Calculated properties

Mo₂RhCsO₈ (P-3m1, #164)
functional: DFT-r2SCAN
elastic constant C11: 94.4 GPa
elastic constant C12: 50.7 GPa
elastic constant C13: 17.2 GPa
elastic constant C33: 25.4 GPa
elastic constant C44: 20.2 GPa
elastic constant C14: 2.3 GPa

Ba5Al5P (P-6m2)
functional: DFT-r2SCAN
elastic constant C11: 61.2 GPa
elastic constant C12: 17.5 GPa
elastic constant C13: 17.0 GPa
elastic constant C33: 73.0 GPa
elastic constant C44: 15.7 GPa

Bi₆HfO₁₆P₂ (C2, #5)
functional: DFT-r2SCAN
elastic constant C11: 86.9 GPa
elastic constant C12: 24.7 GPa
elastic constant C13: 45.5 GPa
elastic constant C22: 159 GPa
elastic constant C23: 30.0 GPa
elastic constant C33: 129 GPa

CaPdPtIn2 (P4/nmm)
functional: DFT-r2SCAN
elastic constant C11: 90.8 GPa
elastic constant C12: 78.1 GPa
elastic constant C13: 82.8 GPa
elastic constant C33: 139 GPa
elastic constant C44: 21.9 GPa
elastic constant C66: 31.6 GPa